Computed values

tetragonal NbAlO₄ (space group P-4m2) (pressurized to 8 GPa) was studied in HSE06@PBE, where its calculated electronic band gap equals 4.34 eV.
Within PBE+U, rhombohedral Cr₂Ti₆NaO₁₃ (space group R-3) is found to have a lattice constant a of 7.808 Å and a unit cell dimension c of 14.01 Å.
rhombohedral HfCd₂GeO₆ (space group R3) (pressurized to 4 GPa) was studied in optB86b-vdW, where its calculated electronic band gap equals 2.32 eV.
Within GGA-PBE, orthorhombic VTaN₂ (space group Imm2) (remark: doubtful) is found to have an average DOS within approximately ±0.2 eV of the Fermi level of 0.090 states/eV per atom.
Within DFT-LDA, monoclinic ReWS₄ (space group P2₁/m) is found to have a formation energy from the elements of -0.90 eV per atom.
BaCoPtAs2 (space group I-4m2) (on the lattice of BaCoNiAs2) was studied in PW91, where its calculated electronic band gap equals 0.00 eV.
BaSc2ZrO6 (space group P4/mmm) was studied in GGA-PBEsol, where its lattice constant a equals 3.953 Å, its unit cell dimension c equals 8.115 Å, its crystallographic density Dx equals 5.427 g/cm3 and its mean nearest-neighbor separation equals 2.131 Å.
Within GGA-PBEsol, rock-salt KF is found to have a calculated electronic band gap of 6.19 eV. In experiments on it, the band gap is 11.0 eV (NaCl structure, approximate value).
Within GGA-PBEsol, GaAl2N3 (space group P63mc) (remark: without LO-TO splitting) is found to have a maximum zone-center phonon frequency (no LO-TO splitting) of 837 cm⁻¹.
Within GGA-PBE, monoclinic AuInH₂O₄ (space group Pm) is found to have an average volume per atom of 10.5 Å^3/atom.
GaAlP2 (space group R3m) was studied in GGA-PBEsol, where its conduction-band effective mass equals 0.31 m₀.
Within SevenNet-l3i5+D3(BJ) (machine-learned potential), tetragonal AlNO₄ (space group I-4) is found to have a K0 of 50 GPa.
Within SevenNet-l3i5 (machine-learned potential), tetragonal InLuLi₂O₄ (space group I-4m2) (with the lattice vectors of Li₂ScInO₄) (remark: without LO-TO splitting) is found to have a maximum zone-center phonon frequency (no LO-TO splitting) of 563 cm⁻¹.
orthorhombic Ti₃ZrO₈ (space group Cmmm) (strained +4.5% in shear between [100] and [010]) was studied in GGA-PBE, where its calculated smallest valence-to-conduction band gap at the same k-point equals 2.221 eV.
Within r2SCAN+rVV10, WRe3O12 (space group Pmm2) (remark: doubtful: it includes the strain energy of another functional's geometry) is found to have a formation energy from the elements of -1.76 eV per atom.
trigonal Se (space group P3₁21) (strained +2.4% in shear between [0001] and [11-20]) was studied in r²SCAN, where its calculated electronic band gap equals 0.59 eV. In the lab, unstrained Se (gray, helical chains, P3121) shows a band gap of 1.84 eV.
rhombohedral B₂NP (space group R3m) (+2.4% strain applied along the [0001] axis) was studied in GGA-PBEsol, where its lattice constant a equals 2.883 Å, its unit cell dimension c equals 14.76 Å, its crystallographic density Dx equals 3.123 g/cm3, its mean nearest-neighbor separation equals 1.696 Å, its shortest bond length from B to its first coordination sphere equals 1.598 Å and its maximum distance from B to its first-shell neighbors equals 2.009 Å.
hexagonal MoWSe₂Te₂ (space group P-6m2) (biaxially strained by +1% in the (0001) plane, cell otherwise fixed) was studied in rev-vdW-DF2 (remark: doubtful), where its harmonic average of the effective mass of holes over crystal directions equals 1.052 m₀.
Within DFT-LDA, orthorhombic TaTiGeSi₃ (space group C222) is found to have a calculated electronic band gap of 0.00 eV.
tetragonal CoK₂CsF₅ (space group P4/mbm) was studied in PBE+U, where its average volume per atom equals 19.5 Å^3/atom.
Within r²SCAN, hexagonal SiO₂ (space group P6₂22) (+1.5% strain applied along the [1-100] axis) is found to have an average lateral strain of -0.487 %.
orthorhombic TiSi₃O₈ (space group C222) was studied in HSE, where its calculated electronic band gap equals 4.84 eV.
SrPbTi2O6 (space group Pmm2) (-0.75% biaxial strain in the (010) plane) was studied in GGA-PBEsol (remark: doubtful), where its harmonic average of the effective mass of holes over crystal directions equals 0.899 m₀.
spinel Sn₃N₄ (space group Fd-3m) was studied in DFT-LDA (remark: doubtful: it includes the strain energy of another functional's geometry), where its formation energy from the elements equals -0.11 eV per atom.